Calculated properties

Task: estimate the PBEsol on HSE06 geometries result for N on O's site next to interstitial H in HfO2 (Pca21) (charge -1, spin 1/2, on the O site with 3 Hf at a mean 2.10 Å, about C1 symmetry, nucleus: Hf with 6 O at 2.03 to 2.25 Å and 1 N at 2.17 Å, 3.53 Å from the atom with the most spin) (remark: hardly checked against measurements for such a metal; this charge is never the stable one; the electron may be partly the host's own; the orbital term is left out, and may be large; the isotropic part lacks core polarization).
Answer: Hf-177 isotropic HFCC 16.4 MHz and axial part (A∥ − A_iso)/2 of the ¹⁷⁷Hf hyperfine tensor 0.44 MHz

Q: What does HSE06 give for the complex formed by C replacing O and Sc replacing Hf in ordered Hf0.5Zr0.5O2 (Pc) (polar orthorhombic phase, Hf and Zr in alternate (001) planes, charge +2, spin 1/2, on the O site with 1 Hf and 2 Zr at a mean 2.11 Å, about C1 symmetry, nucleus: Hf with 7 O at 2.02 to 2.30 Å and 1 C at 2.66 Å, 2.66 Å from the atom with the most spin) (remark: the isotropic part lacks core polarization)?
A: The Hf-177 isotropic HFCC is 7.21 MHz and the axial part (A∥ − A_iso)/2 of the ¹⁷⁷Hf hyperfine tensor is 0.38 MHz.